Crystal, System, Functional, Remark, log₁₀(P_sat/Pa) at 0 °C, log₁₀(P_sat/Pa) at 25 °C, log₁₀(P_sat/Pa) at 50 °C, log₁₀(P_sat/Pa) at 100 °C, Sublimation point at 1 Torr [K]
solid phase of Ta4F20, "molecular solid, C2/m, 1 f.u. per primitive cell", rev-vdW-DF2, this method missed its lab check on differences between like compounds; melting and decomposition are ignored; a very soft mode may overstate the entropy and pressure; this functional's sublimation energies depend on the pseudopotentials, -1.5, 0.4, 2.0, 4.5, 326